Calculations on RbZnP [No. 194] with DFT-PBEsol (remark: without LO-TO splitting) yield a highest phonon wavenumber at q = 0 (without LO–TO splitting) of 319 cm-1.

Calculations on Zn6Se5O [No. 6] with SevenNet-0 (machine-learned potential) (remark: without LO-TO splitting) yield a highest phonon wavenumber at q = 0 (without LO–TO splitting) of 396 cm-1.

Calculations on In2Al3As3P2 [No. 160] (-1% (0001) biaxial strain) with DFT-r2SCAN (remark: without LO-TO splitting) yield a highest phonon wavenumber at q = 0 (without LO–TO splitting) of 453 cm-1.

With WC, we obtain for Mg4ZnO5 [No. 71] (remark: without LO-TO splitting) a highest phonon wavenumber at q = 0 (without LO–TO splitting) of 606 cm-1.

With PET-OMat-S (machine-learned potential), we obtain for Si3C [No. 12] (-1.5% (001) biaxial strain) (remark: without LO-TO splitting) a highest phonon wavenumber at q = 0 (without LO–TO splitting) of 690 cm-1.

Calculations on KLaSn2O6 [No. 12] (with the lattice vectors of KLaTi2O6) with DFT-r2SCAN (remark: without LO-TO splitting) yield a highest phonon wavenumber at q = 0 (without LO–TO splitting) of 841 cm-1.

Calculations on Pd2Te2IBr3 [No. 6] with r²SCAN+rVV10 (remark: without LO-TO splitting) yield a highest phonon wavenumber at q = 0 (without LO–TO splitting) of 219 cm-1.

Calculations on In2B2PSb3 [No. 156] with PET-MAD-S 1.6 (machine-learned potential) (remark: without LO-TO splitting) yield a highest phonon wavenumber at q = 0 (without LO–TO splitting) of 649 cm-1.